DFT results

r²SCAN+U run on BaLu2CoO5 (Pnma) finished: m*h,a = 19 m_0, hole eff. mass (b direction) = 48 m_0
r²SCAN+U+rVV10 run on C4H20MnN2O10S2 (P-1) finished: effective mass of electrons = 1.80 m_0
r2SCAN run on Ca2Cu(Te2O4F2)(TeO3)2 (P-1) finished: hole mass 19° off [10−1] = 23 m_0, hole mass 11° off [110] = 32 m_0
r2SCAN run on V3Nb2P2 (No. 12) finished: L* = 78, a* = 2, yellowness (b*) = 1, chroma in the CIE L*a*b* colour space = 2
r²SCAN shifted to the HSE06 gap run on Ba(ClO3)2·H2O (No. 15) finished: direct absorption edge (α = 1 μm⁻¹) = 7.15 eV, calculated optical absorption onset relative to Eg = 0.05 eV, direct absorption edge (α = 10 μm⁻¹) = 7.28 eV, 589 nm absorption coefficient due to k-conserving transitions = 0.00 per μm, theoretical maximum power conversion efficiency of a 0.5 μm thick solar cell from direct absorption = 0.0 %
r2SCAN run on Ta2FeB2 (Immm) finished: saturation magnetisation μ_0M_s = 0.42 T, Fermi-level spin polarization = 26 %
r2SCAN run on Bi2AuPd5 (No. 51) finished: Fermi-level density of states = 0.37 per eV per atom
r2SCAN run on GaAuTi4C2 (No. 187) finished: elastic constant C11 = 304 GPa, elastic constant C12 = 95.8 GPa, elastic constant C13 = 84.1 GPa, elastic constant C33 = 302 GPa, elastic constant C44 = 71.2 GPa